Simulation summary

When 6R-calcium disilicide (No. 166) is calculated with GGA-PBE, the density of states within about 0.2 eV of the Fermi energy is 0.171 states/eV per atom. We ran GGA-PBEsol on B2 cobalt aluminide (No. 221) (under 10 GPa) and found that its density of states within about 0.2 eV of the Fermi energy is 0.369 states/eV per atom. When Cd$_2$O$_5$Zn$_3$ (No. 71) (under 4 GPa) is calculated with PBE+D3 (remark: doubtful), the density of states within about 0.2 eV of the Fermi energy is 0.055 states/eV per atom. When Au$_2$Ga$_2$SeTe$_3$ (No. 25) (under 4.5 GPa) is calculated with r2SCAN meta-GGA, the density of states within about 0.2 eV of the Fermi energy is 0.375 states/eV per atom. We ran GGA-PBEsol on AlBNSb (No. 160) (under 4 GPa) and found that its density of states within about 0.2 eV of the Fermi energy is 0.184 states/eV per atom. We ran DFT-LDA on Al$_3$As$_4$Ga (No. 164) (biaxially strained by -1.2% in the (11-20) plane) and found that its density of states within about 0.2 eV of the Fermi energy is 0.292 states/eV per atom. When PtS$_4$Ta (No. 10) (under 1 GPa) is calculated with PBE+D3(BJ), the density of states within about 0.2 eV of the Fermi energy is 0.580 states/eV per atom. When GaZn (P-6m2) is calculated with GGA-PBE (remark: doubtful: it relaxed to a cell whose proportions differ from the given one's by over 8%), the density of states within about 0.2 eV of the Fermi energy is 0.367 states/eV per atom and the mean Fermi velocity ⟨v$_F$⟩ is 14.11 10⁵ m/s. When iridium diselenide (No. 136) is calculated with LAK, the density of states within about 0.2 eV of the Fermi energy is 1.161 states/eV per atom. We ran GGA-PBE on CuRh$_2$ (No. 140) (biaxially strained by +1% in the (100) plane) and found that its density of states within about 0.2 eV of the Fermi energy is 1.380 states/eV per atom, its spin polarization ratio near the Fermi energy is -15.76 %, its maximum local spin moment is 0.859 μ_B, its energy relative to the unstrained structure is 0.588 meV/atom and its direction-averaged in-plane stress σ$_{ip}$ (positive for tension) is 0.560 GPa. We ran TPSS on BaSrFeBiO6 (F-43m) (+3.6% biaxial strain in the (001) plane) (remark: not the ground state; doubtful) and found that its density of states within about 0.2 eV of the Fermi energy is 0.057 states/eV per atom and its spin polarization ratio near the Fermi energy is 13.69 %. We ran PW91 on LiPd$_2$Sn (No. 225) and found that its density of states within about 0.2 eV of the Fermi energy is 0.403 states/eV per atom and its mean Fermi velocity ⟨v$_F$⟩ is 8.677 10⁵ m/s. We ran AM05 on NTiW (No. 8) ((001) in-plane biaxial strain of -2.25%, no out-of-plane cell relaxation) and found that its density of states within about 0.2 eV of the Fermi energy is 0.344 states/eV per atom, its energy relative to the unstrained structure is 26.62 meV/atom and its direction-averaged in-plane stress σ$_{ip}$ (positive for tension) is -16.89 GPa. We ran DFT-LDA on C$_2$GeMn$_6$Zn (No. 123) (under uniaxial strain of +1.5% in the [001] direction) and found that its density of states within about 0.2 eV of the Fermi energy is 0.853 states/eV per atom, its spin polarization ratio near the Fermi energy is -19.96 %, its maximum local spin moment is 1.643 μ_B, its energy relative to the unstrained structure is 3.205 meV/atom and its longitudinal stress in uniaxial tension (+) or compression (−) is 6.525 GPa. We ran optB88-vdW on O$_6$SnSr$_2$Ta (No. 123) (remark: doubtful) and found that its density of states within about 0.2 eV of the Fermi energy is 0.106 states/eV per atom. We ran GGA-PBEsol on Pb$_3$Si$_3$Sn$_2$ (No. 156) and found that its density of states within about 0.2 eV of the Fermi energy is 0.134 states/eV per atom.